DFT results

When a defect pair of a strontium-on-lanthanum substitution and a fluorine-on-oxygen substitution in rhombohedral AlLaO$_{3}$ (R$\bar{3}$c, rhombohedral) is calculated with PBE0, the binding energy E$_{b}$ (energy cost of separating the pair) for F$_{\mathrm{O}}^{+}$ + Sr$_{\mathrm{La}}^{0}$ ⇌ (F$_{\mathrm{O}}$–Sr$_{\mathrm{La}}$)$^{+}$ is 0.14 eV and the binding energy E$_{b}$ (energy cost of separating the pair) for F$_{\mathrm{O}}^{+}$ + Sr$_{\mathrm{La}}^{-}$ ⇌ (F$_{\mathrm{O}}$–Sr$_{\mathrm{La}}$)$^{0}$ is 0.27 eV.
We ran HSE06 hybrid DFT on a defect pair of substitutional magnesium and substitutional aluminum in C (Fd$\bar{3}$m, cubic) (remark: shallow levels aren't counted) and found that its upper limit of the stable charge-state range is 1 e and its q$_{min}$ (most negative stable charge) is -1 e.